DFT results

According to PBEsol on HSE06 geometries, the fluorine-vacancy pair (F$_{O}$–V$_{O}$) in ferroelectric orthorhombic hafnium oxide (charge 0, spin 1/2, on the O site with 3 Hf at a mean 2.10 Å and the O site with 4 Hf at a mean 2.18 Å, about C1 symmetry, nucleus: Hf with 6 O at 2.03 to 2.23 Å, 3.35 Å from the atom with the most spin) (remark: hardly checked against measurements for such a metal; the electron may be partly the host's own; the orbital term is left out, and may be large; the isotropic part lacks core polarization) has a ¹⁷⁷Hf isotropic hyperfine parameter a$_{iso}$ of 49.8 MHz and a ¹⁷⁷Hf anisotropic hyperfine parameter b (A∥ = a + 2b) of 5.00 MHz.
According to r²SCAN on HSE06 geometries, Rh on Hf's site in HfZrO4 (Pc) (polar orthorhombic phase, Hf and Zr in alternate (001) planes, charge -2, spin 1/2, about C1 symmetry, nucleus: Hf with 7 O at 2.07 to 2.24 Å, 3.55 Å from the atom with the most spin) (remark: hardly checked against measurements for such a metal; the isotropic part lacks core polarization) has a ¹⁷⁷Hf isotropic hyperfine parameter a$_{iso}$ of -1.30 MHz and a ¹⁷⁷Hf anisotropic hyperfine parameter b (A∥ = a + 2b) of 0.22 MHz.
At the DD-PBE0 on HSE06 geometries level, the aluminum-vacancy pair (Al$_{Si}$–V$_{O}$) in zircon-type hafnium silicate (charge 0, spin 1/2, about Cs symmetry, nucleus: Hf with 8 O at 2.11 to 2.28 Å, 3.63 Å from the atom with the most spin) (remark: the isotropic part lacks core polarization) shows a ¹⁷⁷Hf isotropic hyperfine parameter a$_{iso}$ of 23.2 MHz and a ¹⁷⁷Hf anisotropic hyperfine parameter b (A∥ = a + 2b) of 1.40 MHz.
At the DD-PBE0 on HSE06 geometries level, Cl on O's site next to Hf on Zr's site in monoclinic ZrO2 (P21/c) (charge 0, spin 1/2, on the O site with 3 Zr at a mean 2.09 Å, about C1 symmetry, nucleus: Hf with 6 O at 2.03 to 2.34 Å and 1 Cl at 2.42 Å, part of the defect, 4.63 Å from the atom with the most spin) (remark: hardly checked against measurements for such a metal; the isotropic part lacks core polarization) shows a ¹⁷⁷Hf isotropic hyperfine parameter a$_{iso}$ of 1.36 MHz and a ¹⁷⁷Hf anisotropic hyperfine parameter b (A∥ = a + 2b) of 0.13 MHz.